{"formula": "Ga5NiLu", "sg": "P4/mmm", "xc": "HSE06 hybrid DFT", "computed band gap Eg [eV]": 0.0}